First-principles data

Q: What does one-shot HSE06 on r²SCAN+rVV10 orbitals and geometries give for a free-standing (-111) film of 6 cation layers cut from monoclinic (P21/c) ZrO2 (bare, doped with 1 Mg for Zr and 1 O vacancy per 44 Å² cell, dopants in the outermost cation layer) (remark: the same calculation in r2SCAN+rVV10 missed its lab check)?
A: The magnesium segregation energy relative to the mid-slab position, negative values favorable is -1.613 eV per Mg.